Calculated properties

DFT-PBEsol run on hafnium tantalum silicide (HfTaSi), (100) film, thickness ≈ 11 Å, indices referred to the ordered cell, Nb substituted for the outermost Ta finished: electronic DOS in a window of about ±0.2 eV centered on the Fermi energy = 0.747 states/eV per atom
hybrid DFT (HSE06) run on intermetallic SrSc4Zn5, (110) film, thickness ≈ 7 Å, indices referred to the ordered cell, Ba substituted for the outermost Sr finished: electronic DOS in a window of about ±0.2 eV centered on the Fermi energy = 0.572 states/eV per atom
DFT (r2SCAN) run on intermetallic TiRh (Cmcm, No. 63), (010)-oriented surface, t_film = 9.3 Å finished: electronic DOS in a window of about ±0.2 eV centered on the Fermi energy = 0.680 states/eV per atom
optB88-vdW run on intermetallic Zr2Rh2In (P4/mbm, No. 127), (100)-oriented surface, t_film = 7.5 Å finished: electronic DOS in a window of about ±0.2 eV centered on the Fermi energy = 0.669 states/eV per atom
hybrid DFT (HSE06) run on BaPtBi3 (Pmn21), (010) surface, 6.5 Å film finished: electronic DOS in a window of about ±0.2 eV centered on the Fermi energy = 0.620 states/eV per atom
DFT (LDA) run on intermetallic InSn3, (0001) film, ≈11-Å-thick layer (remark: doubtful) finished: electronic DOS in a window of about ±0.2 eV centered on the Fermi energy = 0.464 states/eV per atom
DFT (r2SCAN) run on Ni2Cu (I41/amd), (101) surface, 10.3 Å film finished: electronic DOS in a window of about ±0.2 eV centered on the Fermi energy = 0.858 states/eV per atom, spin polarization near the Fermi level = -70.59 %, maximum site-projected spin moment = 0.874 Bohr magnetons
BLYP run on intermetallic TiIr2Ga (I4/mmm, No. 139), (100)-oriented surface, t_film = 4.1 Å finished: electronic DOS in a window of about ±0.2 eV centered on the Fermi energy = 0.502 states/eV per atom
DFT-PBEsol run on francium rhodium fluoride (FrRhF6) (R-3, No. 148), (11-20)-oriented surface, t_film = 4.0 Å finished: electronic DOS in a window of about ±0.2 eV centered on the Fermi energy = 0.935 states/eV per atom, spin polarization near the Fermi level = -100 %, maximum site-projected spin moment = 1.035 Bohr magnetons
DFT-PBEsol run on intermetallic MgIr2Zn6 (R-3m, No. 166) finished: electronic DOS in a window of about ±0.2 eV centered on the Fermi energy = 0.280 states/eV per atom, Hill shear modulus = 67.39 GPa, Hill Young's modulus EH = 176.0 GPa, elastic constant C11 = 254.0 GPa, elastic constant C12 = 127.2 GPa, elastic constant C13 = 74.50 GPa
DFT-PBEsol run on iridium boride (Ir2B3) (P63/mmc, No. 194), (10-10)-oriented surface, t_film = 8.0 Å finished: electronic DOS in a window of about ±0.2 eV centered on the Fermi energy = 0.250 states/eV per atom
DFT (LDA) run on NbPd (P4/mmm), (110) surface, 7.9 Å film finished: electronic DOS in a window of about ±0.2 eV centered on the Fermi energy = 1.128 states/eV per atom
hybrid DFT (HSE06) run on zirconium molybdenum silicide (Zr2MoSi6) (C222, No. 21) finished: electronic DOS in a window of about ±0.2 eV centered on the Fermi energy = 0.203 states/eV per atom
r²SCAN+rVV10 run on HfTaS2Se2 (P2/m, No. 10), sheet, 2 monolayers finished: electronic DOS in a window of about ±0.2 eV centered on the Fermi energy = 0.355 states/eV per atom
r²SCAN+SOC run on intermetallic Au2AgIn (I-4m2, No. 119), (100)-oriented surface, t_film = 6.1 Å finished: electronic DOS in a window of about ±0.2 eV centered on the Fermi energy = 0.371 states/eV per atom
hybrid DFT (HSE06) run on gold tin antimonide (AuSn2Sb) (R-3m, No. 166), (10-10)-oriented surface, t_film = 7.3 Å (remark: doubtful) finished: electronic DOS in a window of about ±0.2 eV centered on the Fermi energy = 0.260 states/eV per atom
DFT (r2SCAN) run on TiNbAlN (P-6m2) finished: electronic DOS in a window of about ±0.2 eV centered on the Fermi energy = 0.423 states/eV per atom
hybrid DFT (HSE06) run on LaIrRhSnP (P4/nmm, No. 129) finished: electronic DOS in a window of about ±0.2 eV centered on the Fermi energy = 0.292 states/eV per atom
DFT (r2SCAN) run on Sr2Ag2PBi (P3m1, No. 156) finished: electronic DOS in a window of about ±0.2 eV centered on the Fermi energy = 0.029 states/eV per atom
DFT-PBEsol run on intermetallic LaNiAu2 (Cmcm, No. 63) finished: electronic DOS in a window of about ±0.2 eV centered on the Fermi energy = 0.525 states/eV per atom, Hill shear modulus = 39.38 GPa, Hill Young's modulus EH = 106.4 GPa, Hill-averaged Poisson ratio = 0.351, longitudinal acoustic velocity (polycrystalline average) = 3.649 km s⁻¹, S-wave velocity of the polycrystalline material = 1.749 km s⁻¹
DFT (LDA) run on intermetallic RhZn2Ga (P63/mmc, No. 194), (0001)-oriented surface, t_film = 4.0 Å (remark: doubtful) finished: electronic DOS in a window of about ±0.2 eV centered on the Fermi energy = 0.550 states/eV per atom
DFT-PBEsol run on InGa2N2As (Imm2, No. 44), (010)-oriented surface, t_film = 7.3 Å finished: electronic DOS in a window of about ±0.2 eV centered on the Fermi energy = 0.201 states/eV per atom
DFT (LDA) run on Mg4AgGa5 (P4/mmm), (101) surface, 8.9 Å film finished: electronic DOS in a window of about ±0.2 eV centered on the Fermi energy = 0.394 states/eV per atom
DFT-PBEsol run on lanthanum cobalt nickel oxide (La2CoNiO6) (R-3, No. 148) finished: electronic DOS in a window of about ±0.2 eV centered on the Fermi energy = 0.638 states/eV per atom, maximum site-projected spin moment = 0.923 Bohr magnetons